DFT results

Calculations on a neutral O vacancy (VO) in TlCoB₂O₆ in R3̄, No. 148 (supercell size: 30 atoms) with r2SCAN+rVV10 yield a calculated largest energy gap near the Fermi level of 0.742 eV and a calculated ε(lowest unoccupied) − ε(highest occupied) of 0.000 eV.
With r2SCAN+D3(BJ)-ATM, we obtain for Si incorporated on the As sublattice (SiAs) (next to 1 Ca, 3 Y and 2 Zr) in CaY₂ZrAs₄ in P2/m, No. 10 (on 1 of 16 sublattice sites) (remark: doubtful: it includes the strain energy of another functional's geometry) a substitution energy of 2.34 eV.
With r2SCAN, we obtain for the V₁₁Ru (001) surface in Immm, No. 71 (18.7-Å-thick slab) a mean NN distance of 2.520 Å, a height difference between the highest and lowest nuclei in the film of 16.70 Å and a shortest nearest-neighbor distance of 2.460 Å.
Calculations on a neutral Ir vacancy (VIr) (site 1 of 2) in Y₅Ir₄Pd in P4/mmm, No. 123 (vs. pure elements, 40 atoms/cell) with PBEsol yield a defect formation enthalpy ΔHf of 1.23 eV.
With WC, we obtain for the (110) surface of BaAu2Si in I41/amd (3.8 Å film) (remark: doubtful: it includes the strain energy of another functional's geometry) a specific surface energy of 0.68 J/m².
With PBEsol, we obtain for MgPtAgGa in F4̄3m, No. 216 a B0 of 127 GPa.
With HSE06, we obtain for CdTe in I4/m, No. 87 a calculated bandgap of 1.66 eV. In experiments on CdTe (F-43m), the band gap is 1.45 eV (298 K).
Calculations on Y substituting for Mg in MgCN2 in R-3m (1 in 16) with r2SCAN (remark: doubtful) yield a total spin magnetic moment of the cell of 0.480 μB and a max. atomic spin moment ms of 0.101 μB.
Calculations on the RbK₂Cl₃ (010) surface in Immm, No. 71 (6.4-Å-thick slab) with PBE0@PBE yield an IP of 7.52 eV.
With vdW-DF3-opt2, we obtain for a neutral Nb-on-Mo antisite (site 1 of 6) in TiNbMo14 in Cmmm (32-atom cell) a N(E) within ~0.4 eV of EF of 0.574 states/eV per atom.
With PBEsol, we obtain for the Y₃RuNi₂ (101) surface in P4/mmm, No. 123 (12.7-Å-thick slab) a work function φ of 3.33 eV.
Calculations on a neutral P vacancy (VP) (site 1 of 3) in ordered NbAs₀.₃₇₅P₀.₆₂₅ in Cmm2, No. 35 (supercell size: 32 atoms) with HSE06 yield a N(E) within ~0.4 eV of EF of 0.249 states/eV per atom.
Calculations on SrAuP in P-6m2 with r2SCAN+SOC yield a N(E) within ~0.2 eV of EF of 0.129 states/eV per atom.
Calculations on the La₂RhSn₄ (110) surface in Amm2, No. 38 (8.1-Å-thick slab) with HSE06 (remark: doubtful: it includes the strain energy of another functional's geometry) yield a specific surface energy of 1.00 J/m².
Calculations on H substituting for O in zircon-type LuVO4 in I41/amd (1 in 24) with PBEsol+DMFT yield a largest screened d-shell local moment in the paramagnetic phase of 0.987 μB and a largest instantaneous d-electron local moment of 1.649 μB.
Calculations on a neutral Ag vacancy (VAg) (next to 6 Ag and 6 In) in Ag₅In₄ in P1̄, No. 2 (36-atom host supercell, In-rich regime) with r2SCAN+D3(BJ)-ATM (remark: doubtful: it includes the strain energy of another functional's geometry) yield a defect formation enthalpy ΔHf of 0.45 eV.